BeZnSn₂As₄(100) surface [I-42m, no. 121] (14.4 Å thick film) was studied in r2SCAN meta-GGA, where its valence band maximum below the vacuum level equals 4.49 eV. A neutral tellurium vacancy (VTe) (6-fold site) in a sheet of Bi₂Sb₂S₃Te₃ (20-atom supercell) was studied in HSE12, where its valence band maximum below the vacuum level equals 4.87 eV.